C8H18N2S4 (C2/m) | r2SCAN+D3(BJ) | hole mass (harmonic mean over directions) 2.740 m_e
HgZnSSe (P63mc) | HSE | volume 25 Å³ per atom
AcRuCoO6 (P312), -2% biaxial strain in the (10-10) plane | GGA-PBEsol | density of states within about 0.2 eV of the Fermi level 0.509 states/eV per atom | spin polarisation near the Fermi level 52.54 % | largest spin moment on one atom 1.200 μB | energy relative to the unstrained cell 6.452 meV/atom | mean in-plane stress, positive in tension -3.748 GPa
RbMgBiCl6 (P312) | GGA-PBEsol | static dielectric constant 7